Calculated properties

1. Mg3BeS4 (space group R3m): r²SCAN formation energy -1.4 eV atom⁻¹
2. CdIn2As2Se2S2 (space group R-3m): a learned potential, on a structure that the potential relaxed and DFT didn't MLIP-relaxed volume (no DFT relaxation) 24.91 Å³/atom, formation energy from a machine-learning potential on its own relaxed structure without DFT relaxation -0.509 eV atom⁻¹, MLIP energy above competing phases (MLIP-relaxed structure, no DFT relaxation) 83 meV atom⁻¹
3. AlTiO3 (space group R32): r²SCAN calculated bandgap 0.0 eV
4. Ni4SiB (space group Pnma), (001) surface, no spin: r²SCAN WF 4.9 eV
5. HgS (space group C2/c), temperature: 600, bands: hse06, carriers: electrons, doping: 19: AMSET without the carriers' screening of phonons (r²SCAN's bands fitted to HSE06's, with spin-orbit coupling) AMSET thermopower at n = 10¹⁹ cm⁻³ and T = 600 K -374 μV K⁻¹, n-type PF_max at 600 K calculated with AMSET 8.8 μW/(cm K²), AMSET-calculated best-axis power factor (PF) at 600 K, maximized over electron concentration 14.4 μW/(cm K²), thermoelectric power factor (PF) anisotropy ratio, best/worst axis, with electron doping optimised for the best axis (AMSET, T = 600 K) 3.5, maximum n-type thermoelectric figure of merit at 600 K for an assumed κL 0.33
6. BeSi3As2 (space group I-4m2): r²SCAN electronic contribution to the dielectric constant from r2SCAN 10.93
7. double perovskite La2MgHfO6: r²SCAN elastic shear modulus 80 GPa, elastic modulus (E) 205 GPa
8. Sn5Te7 (space group C2/m): r²SCAN, intrinsic part, bands filled at 300 K unconventional spin Hall conductivity (r²SCAN, spin polarisation along the spin flow) 161 ħ/e S/cm, spin Hall conductivity (r2SCAN) 60 ħ/e S/cm
9. Hf2InP(10-10) surface (space group P63/mmc): r²SCAN γ_surf 1.2 J m-2
10. AlVO4 (space group Cmcm), temperature: 300: HSE06 HSE06 lattice thermal conductivity κ_lat in the c direction at 300 K from the phonon Boltzmann equation 17.27 W m-1 K-1
11. Ba3La4O9 (space group R3): r²SCAN static relative permittivity 29
12. ScAl3O6 (space group Pbcn): r²SCAN formation energy -3.4 eV atom⁻¹
13. Ce2AuP2O (space group P-1): r²SCAN (remark: the magnetic order is undecided) maximum on-site magnetic moment 0.92 Bohr magnetons, volume magnetization μ0M 0.19 T
14. LiAlGe(111) surface (space group F-43m): r²SCAN (remark: may be polar) γ_surf 1.0 J m-2
15. Sr3Hg2H4 (space group I4/mmm): r²SCAN, for the best-conducting or the mean polarisation (remark: above a zero of ε1 at 1.00 eV that is too damped to count) energy of the lowest-lying plasmon mode for the most conducting or the mean polarization 2.42 eV
16. LiNdTe5Se (space group P21/m): vdW-DF3-opt2 (remark: 4f moments left out) magnetization M 0.0 μB per atom
17. InTaO3 (space group Fd-3m): Meep, on r²SCAN wire grid polarizer contrast ratio at 248 nm 32.7 dB, transmission of the wire grid at 248 nm 45 %
18. LuTiO3 perovskite: r²SCAN+U elastic shear modulus 75 GPa, elastic modulus (E) 199 GPa
19. Mg3WO2(OH)2S2 (space group P3m1): r²SCAN electronic contribution to the dielectric constant from r2SCAN 5.63
20. Na2SbBr5(011) surface (space group P-1): r²SCAN+rVV10 γ_surf 0.2 J m-2
21. Hf5TaMo4Re2 (space group Amm2): r²SCAN cell volume per atom 18 Å³/atom
22. Li3Ba2AgTe4 (space group Pmc21): evGW0 calculated bandgap 3.0 eV
23. KNaIn2O4 (space group R-3m), wavelength: 248, thickness: 2000, diameter: 50, bias: 3, gap: HSE06, bands: semilocal: a photodiode's simulation (drift-diffusion, with HSE06's gap and AMSET on r²SCAN's bands) photodiode f_3dB 6.99 GHz, quantum efficiency under 248 nm illumination 100 %, η × f_3dB 6.99 GHz, saturation current density J_sat 407.7 A/cm²
24. Cs2PbGe (space group I41cd): r²SCAN density 5.11 g/cm^3, energy above the convex hull of competing phases 44 meV atom⁻¹, cohesive energy per atom 2.33 eV atom⁻¹